ScWN3 [Ama2], on the lattice of YWN3 by r2SCAN => lowest optical phonon frequency at Γ (imaginary shown as negative) -108.8 1/cm, average high-frequency dielectric constant 7.343, directionally averaged long-wavelength refractive index 2.710
L21 InAu$_{2}$Hf by SevenNet-l3i5 (machine-learned potential) => lowest optical phonon frequency at Γ (imaginary shown as negative) 56.06 1/cm